{"formula": "4H-SiC", "case": "B–B defect pair (B(C)–B(C)), 4H polytype, charge -1, spin 1/2, on the quasi-cubic site of C and the quasi-cubic site of C, about Cs symmetry, nucleus: C with 4 Si at 1.84 to 1.89 Å, 3.1 Å from the atom with the most spin", "xc": "HSE", "smallest-magnitude principal value of the ¹³C hyperfine tensor [MHz]": -0.27, "principal ¹³C hyperfine coupling constant of intermediate magnitude [MHz]": -1.19, "principal ¹³C hyperfine coupling constant of largest magnitude [MHz]": 4.83, "core-polarization correction to the ¹³C Fermi-contact hyperfine coupling [MHz]": -2.29}